reaction of adsorbed cyclo[CH(O)CH2CH2CHCHCH] with adsorbed O to adsorbed cyclo[CCH(O)CH2CH2CHCH] and OH on Ru(10-11) by harmonic transition-state theory on rev-vdW-DF2 (remark: this method missed its lab check on barriers) -> log10 of the forward rate constant in s⁻¹ at 200 °C, per site at unit coverages 1.2, log10 of the forward rate constant in s⁻¹ at 300 °C, per site at unit coverages 3.3, log10 of the forward rate constant in s⁻¹ at 400 °C, per site at unit coverages 4.8, log10 kb (s⁻¹ per site, unit coverages) at 300 °C 5.1
Al(CH3)Cl2* dissociation to Al(CH3)Cl* + Cl* at the (111) surface of molybdenum by harmonic transition-state theory on r²SCAN+rVV10//rev-vdW-DF2 (remark: the same calculation in rev-vdW-DF2 missed its lab check on barriers) -> log10 of the forward rate coefficient in s⁻¹ at 200 °C 9.6, log10 of the forward rate coefficient in s⁻¹ at 300 °C 10.0, log10 of the forward rate coefficient in s⁻¹ at 400 °C 10.4, log10 kb (s⁻¹ per site, unit coverages) at 300 °C 8.1, log10 of the reactive uptake coefficient per gas-surface collision at T = 300 °C 0.0